GaN (P63/mmc) by rev-vdW-DF2 (remark: doubtful) → lattice constant c 7.121 Å
graphite (C) (P63/mmc), +1% biaxial strain in the (0001) plane by rVV10 (remark: doubtful) → lattice constant c 6.749 Å; vs measured: C (graphite, P63/mmc): a = 2.461, c = 6.709 Å (undoped, well-annealed natural graphite)
tetragonal BaTiO3 (No. 99), +1.6% (100) biaxial strain by DFT-PBEsol → lattice constant c 4.109 Å, ρ 5.992 g cm⁻³, mean distance to the closest neighbouring atom 2.080 Å, min. Ba–1NN distance 2.774 Å, longest Ba–X distance (X = first-shell neighbor) 2.959 Å, εzz (z normal to the (100) plane) -1.051 %; vs measured: unstrained BaTiO3 (P4mm): density 6.017 g/cm³ (theoretical (fully dense) density); unstrained BaTiO3 (tetragonal perovskite, P4mm): a = 3.992, c = 4.032 Å
hexagonal Mo3InSe3 (No. 176), under uniaxial strain of -3% in the [11-20] direction by DFT-PBE → lattice constant c 4.521 Å, ρ 6.673 g cm⁻³, mean distance to the closest neighbouring atom 2.725 Å, min. Se–1NN distance 2.614 Å, longest Se–X distance (X = first-shell neighbor) 2.713 Å, avg. transverse strain εT 0.899 %; vs measured: unstrained Mo3InSe3 (P63/m): a = 8.88, c = 4.49 Å